DFT results

| Crystal | Symmetry | System | Method | Remark | Result | measured |
|---|---|---|---|---|---|---|
| CsFe2Se3 (010) surface | #63 | outermost layer Cs, subsurface Se, from the bulk band edges | r2SCAN+rVV10 | - | ionization energy 4.66 eV | - |
| Sr5Co2N4 | P4/ncc | (110) surface, ending in half a plane of Sr over CoN2 | r²SCAN | - | offset of occupied surface levels above the VB edge 0.13 eV; direction-averaged surface stress (tensile positive) 0.2 N/m | - |
| Hg2P3Cl (110) surface | #15 | outermost layer P, subsurface Hg | r²SCAN | - | surface formation energy 0.52 J m-2 | - |
| Ba2ScO3F | #107 | O-site N (N_{O}), lattice site 2a (0 0 0.48), growth environment most favourable for its incorporation | r2SCAN with HSE06 band edges | - | formation energy ΔEf with the Fermi level at the center of the bandgap 1.63 eV | - |
| Ir0.746Au0.254 | Fm-3m | random alloy | r²SCAN | - | ΔEf 0.27 eV atom⁻¹ | - |
| alpha-Bi2O3 | #14 | O diffusion via vacancies, ion charge: -2, path: the easiest | r2SCAN on a learned potential's paths | - | migration barrier 0.86 eV | - |
| Zr5Al3 | P63/mcm | (10-11) surface, ending in Zr over Al | r²SCAN | - | work function φ 3.52 eV | Zr5Al3 (phase not stated): work function 3 eV (1550 K, approximate) |
| TiCuSi (001) surface | #62 | outermost layer Cu, subsurface Si | r²SCAN | - | direction-averaged surface stress (tensile positive) 2.0 N/m | - |
| orthorhombic La2CuO4 (001) surface | - | outermost layer a half-occupied layer of O, subsurface O, from the bulk band edges | r²SCAN | - | electron affinity (EA) 3.68 eV | - |
| MgHg3Se4 | P-43m | Al on Mg's site | r2SCAN+rVV10 with HSE06 band edges | Its formation energy is below zero at every Fermi level, so either the crystal takes up this defect in bulk, or a competing phase that would limit it isn't listed | (1+/0) level relative to the valence band maximum 0.76 eV; (1+/0) level's depth below the conduction band minimum 0.00 eV | - |
| CuBeGaSe3 (010) surface | #8 | outermost layer CuBeGaSe3, subsurface CuBeGaSe3, from the bulk band edges | r²SCAN | - | ionization energy 4.84 eV | - |
| ZnInGaO4 | #160 | In-site Sr (Sr_{In}) | DD-RSH-CAM | further charges may be stable | photoluminescence linewidth at room temperature for recombination of a conduction-band electron with the defect in charge state 0 0.65 eV | - |
| Ge0.867Mg0.133Te | R3m | random alloy | r2SCAN+rVV10 | - | ΔEf -0.16 eV atom⁻¹ | - |
| La2NiO3F2 | #66 | neutral Ni vacancy (V_{Ni}), Ni-rich conditions | r2SCAN+U | - | variation of the total magnetic moment 0.0 Bohr magnetons | - |
| NH4In(HPO3)2 (10-10) surface | #186 | outermost layer O, subsurface HP (out of NH2InP), 2 O, 2 H, NHIn (out of NH2InP), O, 2 O, H and H2P2, from the bulk band edges | r2SCAN+rVV10 | - | ionization energy 8.66 eV | - |
| Li5TaO5 | C2/m | F on O's site, site 4i at 0.16 0 0.82 | r2SCAN with HSE06 band edges | further charges may be stable | ZPL for capture of a valence-band hole (initial charge state 0) 4.48 eV; structural relaxation energy after a defect of charge 0 captures a hole 1.04 eV; average phonon energy ⟨ħω⟩ for hole trapping at a defect of charge 0 91 meV; lower-bound Huang-Rhys factor for capture of a hole by the defect with charge 0 11.4; ΔEb (classical, nonradiative hole capture, q = 0) 2.87 eV; vertical emission energy for radiative hole capture by the 0 state 3.45 eV | - |